Calculated properties

loss of one O atom from adsorbed CH2CHCH2O to the Co(0001) surface, leaving CH2CHCH2* and O* by rev-vdW-DF2 -> C-O distance in the transition state (breaking bond) 1.93 Å, magnitude of the transition state's imaginary frequency (rigid slab) 443 cm-1, net Bader charge on the adsorbate in the transition state -1.03 e, zero-point correction to the forward barrier -0.07 eV
amorphous ternary oxide containing indium and gallium in a mole ratio of 1 to 1, Ga atom (bonded to 5 O at 1.85 to 2.18 Å), pristine structure from quench run 2 by LAK on r2SCAN geometries (remark: such values missed their lab check; a learned potential made the glass; the sign means little, as η is near 1) -> quadrupole coupling C_Q of ⁷¹Ga -21.7 MHz
gas-phase reaction V(SiH3)Cl3 → VCl3 + SiH3 by CCSD(T)//PBE0-D3(BJ) (remark: not checked against measurements; the program warned about an electronic state) -> bond dissociation enthalpy at 298 K 165.9 kJ/mol
pristine AlN(10-10), ordered monolayer of the thiol C12H26S (R-SH → RS* + H*, R = dodecyl, H* on a surface anion), coverage 2.59 molecules nm⁻², 2 per surface cell by BEEF-vdW on rev-vdW-DF2 geometries (remark: this kind of calculation missed its lab check; such changes were mostly too negative) -> change in work function on coating (the step in the vacuum level, with no band bending) -0.61 eV
NH2/NH-terminated β-Si3N4(0001) with 6.0 NH2 nm⁻² and 6.0 NH nm⁻², C atom (in C8H11O2Si; bonded to 2 C and Si) of the adsorbed product of the step N-H* + SiPh(OMe)3 → N-SiPh(OMe)2* + MeOH, adsorbed at an areal density of 0.67/nm² by r2SCAN+rVV10 (remark: the product may have lower forms) -> bond length C-C 1.40 Å, bond length C-Si 1.86 Å, height above the adsorbate-free surface's top heavy atom 2.5 Å
adsorbed Ta(CH3OH)N on ε-TaN(10-11) (N termination) by optB88-vdW//rev-vdW-DF2 (remark: the same calculation in rev-vdW-DF2 missed its lab check) -> formation energy (against Ta(s), CH4(g), H2O(g), NH3(g) and H2(g)) -0.88 eV
an SnS-type monolayer of SnSe, at +4% biaxial strain, relaxed from a polar start by DFT (LDA) (remark: not checked against measurements) -> valence band maximum relative to the vacuum above -4.854 eV, conduction band minimum relative to the vacuum above -3.894 eV
one Zn atom on a free-standing octahedral (1T) ZrS2 monolayer missing one S atom from the upper face and a nearest S atom from the lower face by HSE06+rVV10 on r2SCAN+rVV10 geometries (remark: the same calculation in r2SCAN+rVV10 missed its lab check; the empty opening is metastable) -> binding energy (at its deepest site, against the free atom, positive if bound) 1.00 eV, energy relative to the free atom (at the transition state for passing through) -0.14 eV, energy relative to an adatom on the pristine sheet (at its deepest site) -0.93 eV, energy relative to an adatom on the pristine sheet (at the transition state for passing through) -0.07 eV
O-covered Ir(111) (0.25 ML, fcc sites, 2×2), surface O atom (bonded to Ir, and to C of the adsorbate; 0.8 Å above the adsorbate-free surface's top heavy atom) beside reacted EtCOOH (split into C3H5O (on Ir and O) and OH (on Ir)), adsorbed at an areal density of 0.98/nm² by r2SCAN ΔSCF on r2SCAN+rVV10 geometries (remark: its lab check passed, but had no case like this; other products may be lower) -> core-level O 1s binding energy (from the Fermi level, calibrated to one measured line) 531.04 eV
SiMe3(NMe2) adsorbed on Si0.5Ge0.5(100), with OH on each dimer's Si and H on its Ge, on alternate sides of the row, 0.82 intact molecules per nm² by HSE06-D3//r2SCAN+rVV10 (remark: not checked against measurements; one random arrangement of the alloy) -> adsorption energy (negative if bound) -0.90 eV
the gas-phase dissociative ionization e⁻ + Rh(NH2)3 → Rh(NH2)2 + NH2⁺ + 2 e⁻ by CCSD(T)//ωB97X-D3(BJ) (remark: not checked against measurements) -> thermochemical threshold energy at 0 K 14.11 eV
CHCC adsorbed on Si/Ti-terminated Ti5Si3(0001) by rev-vdW-DF2 (remark: the program warned about an electronic state) -> net Bader charge on the adsorbate -2.72 e, work function change on adsorption (one adsorbate per 1.44 nm²) -0.02 eV, highest harmonic wavenumber of the adsorbate 3008 cm-1
RhAl (rhodium aluminide) (Pm-3m, #221), free-standing (111) nanofilm (thickness 0.77 nm), 9 atomic planes, both outermost planes Al, [1-21] transport at 300 K by PBEsol + non-self-consistent spin-orbit coupling on rescaled r2SCAN geometries (remark: not checked against measurements) -> ballistic conductance per width (Fermi level shifted by -0.2 eV) 6.02 G₀/nm, ballistic conductance per width (Fermi level shifted by -0.1 eV) 5.49 G₀/nm, ballistic conductance per width (Fermi level shifted by +0.1 eV) 5.77 G₀/nm, ballistic conductance per width (Fermi level shifted by +0.2 eV) 6.23 G₀/nm
fluorinated hexagonal La2O3(0001), with 15.0 F per nm², surface O atom (bonded to 3 La; 2.8 Å below the surface's top heavy atom; one of 2 alike) by r2SCAN ΔSCF on r2SCAN+rVV10 geometries (remark: its lab check passed, but had no case like this; one of several forms of this termination; the surface is metastable, as it has a lower form; the substrate's O line converged slowly; a little less sure, as it converged slowly) -> core-level O 1s binding-energy shift (relative to the substrate's own line) -0.33 eV, final-state (screening) part of the O 1s shift (relative to the substrate's own line) 0.13 eV
the aqueous equilibrium [Ta(H3SiO4)(OH)4(H2O)] ⇌ [TaO(H3SiO4)(OH)3(H2O)]⁻ + H⁺, ligand, in any protonation state: silicate by ωB97M-V/SMD//B3LYP-D4 with no outer waters and a literature proton hydration energy (remark: this method missed its lab check; the method's mean absolute error on like measurements is 4.1 log units) -> pKa at 25 °C 4.8, standard Gibbs energy of reaction at 25 °C 27.1 kJ/mol
hexagonal GaN (layered, sheets fixed flat) with an average Sc cation-site occupancy of 33.3% and the dopants in successively filled adjacent layers perpendicular to c, Ga32Sc16N48 cell at its equilibrium lattice parameters by r2SCAN+rVV10 -> mean Bader charge of Sc 1.89 e, mean Bader charge of Ga 1.68 e, mean Bader charge of N -1.75 e
RuO2⁻ + Br dissociation channel of electron attachment to an isolated RuO2Br molecule by ωB97M-V//ωB97X-D3(BJ) (remark: not checked against measurements; unsure, as CCSD(T) disagrees) -> thermochemical threshold energy at 0 K 0.19 eV
α-cristobalite SiO2(101) at a coverage of 4.9 Cl nm⁻², reaction HfCl4 → HfCl3* + Cl* (opening one of the surface's Si-O bonds), cell footprint 1.63 nm², gas pressure set to 10 Pa by transition-state theory on optB88-vdW//r2SCAN+rVV10 (remark: r2SCAN+rVV10 missed its lab check on sticking probabilities) -> Arrhenius activation energy of the reaction from the adsorbed state (250 °C) 2.42 eV, log10 of the rate constant of the reaction from the adsorbed state in s⁻¹ (250 °C) -11.8, log10 of the reverse rate constant in s⁻¹ (250 °C) 7.1, log10 of the forward rate per site in s⁻¹, ignoring the reverse reaction (250 °C) -20.6
InGaZnO4 quenched into the amorphous state at 270 K ps⁻¹, O atom (bonded to 4 Zn; 3.75 Å from the defect) at an O vacancy holding two H (charge 0; as two H on metals; the missing O was bonded to 1 In, 1 Ga and 2 Zn; nearest metals Ga at 1.9 Å, Zn at 2.1 Å, Zn at 3.1 Å, In at 3.3 Å and In at 3.4 Å) by DFT (r2SCAN) (remark: such values missed their lab check; a learned potential made the glass; includes a lasting rearrangement of the glass) -> quadrupole coupling C_Q of ¹⁷O -2.20 MHz, field-gradient asymmetry η 0.15
CH2NH* → CH2N* + H* on the Si-terminated TaSi2(10-12) surface by RPBE//rev-vdW-DF2 (remark: not checked against measurements; the surface itself rearranges) -> reaction energy (each species adsorbed separately) -0.07 eV
substrate-free ZrO2 film 8 cation layers thick, cut parallel to the (011) plane of the antipolar Pbca crystal, orientation given for a 10.1 × 5.3 × 5.1 Å bulk cell, each surface carrying 3 adsorbed H2O per 74 Å² by r2SCAN+rVV10 (remark: not checked against measurements; sensitive to the arrangement of H) -> mean bond length of O bound to 3 cations (at the face with the lower vacuum level) 2.13 Å, mean Bader charge of O bound to 3 cations (at the face with the lower vacuum level) -1.32 e, mean bond length of OH bound to 1 cation (at the face with the lower vacuum level) 1.99 Å, mean Bader charge of OH bound to 1 cation (at the face with the lower vacuum level) -0.67 e, mean bond length of OH bound to 2 cations (at the face with the lower vacuum level) 2.18 Å, mean Bader charge of OH bound to 2 cations (at the face with the lower vacuum level) -0.70 e
W5Si3 (I4/mcm), off-center C on W's site, the 16k W site by DFT (r2SCAN) (remark: not checked against measurements) -> formation energy relative to that of C's most stable site (extreme W-rich limit, where a native defect costs no energy) 1.75 eV, formation energy relative to that of C's most stable site (extreme Si-rich limit, where a native defect costs no energy) 0.64 eV, formation energy relative to that of C's most stable site (chemical potentials midway between their two extremes) 0.82 eV
an isolated pair of neutral Mo and Te atoms, lowest electronic state found, head-on collision, by centre-of-mass energy by scalar-relativistic LDA (remark: not checked against measurements) -> distance of closest approach (at 1 eV) 1.922 Å, distance of closest approach (at 3 eV) 1.856 Å, distance of closest approach (at 10 eV) 1.709 Å, distance of closest approach (at 30 eV) 1.510 Å, distance of closest approach (at 100 eV) 1.224 Å, distance of closest approach (at 300 eV) 0.959 Å
wurtzite-type AlN with zinc substituted on 8.33% and titanium on 8.33% of the cation sites, single-domain (0001) epitaxial film, -2% biaxial strain, alloy modeled by one Al40Zn4Ti4N48 SQS by r2SCAN+rVV10 (remark: not checked against measurements) -> elastic constant C11 405 GPa, elastic constant C12 171 GPa, elastic constant C13 121 GPa, elastic constant C33 388 GPa, elastic constant C44 100 GPa